Computed values

Zr2Al [I4/mcm]
functional: r2SCAN+SOC
volume per atom: 21 Å³ per atom

GaIn3Se2S2 [No. 160], under biaxial strain of +2% in the (0001) plane
functional: rev-vdW-DF2
volume per atom: 28 Å³ per atom